{"formula": "one Co atom coadsorbed with 0.25 monolayer of C on Rh(111)", "xc": "r2SCAN+rVV10", "remark": "this method missed its lab check on metal adatoms; the slab's magnetism may be an artefact; the added element's arrangement is assumed", "adatom adsorption energy E_ads (gas-phase atom as zero, negative if bound) [eV]": -5.826}
{"formula": "one adsorbed Ag atom on an Ni(100) substrate", "xc": "RPBE", "remark": "the same calculation in r2SCAN+rVV10 missed its lab check on metal adatoms", "adatom adsorption energy E_ads (gas-phase atom as zero, negative if bound) [eV]": -2.133}
{"formula": "one adsorbed Sb atom on an Au(100) substrate", "xc": "r2SCAN+rVV10", "remark": "not checked against measurements", "adatom adsorption energy E_ads (gas-phase atom as zero, negative if bound) [eV]": -3.818}
{"formula": "single adsorbed copper atom on (111)-oriented platinum strained 3% in biaxial tension", "xc": "RPBE", "remark": "the same calculation in r2SCAN+rVV10 missed its lab check on metal adatoms; the program warned about an electronic state", "adatom adsorption energy E_ads (gas-phase atom as zero, negative if bound) [eV]": -2.907}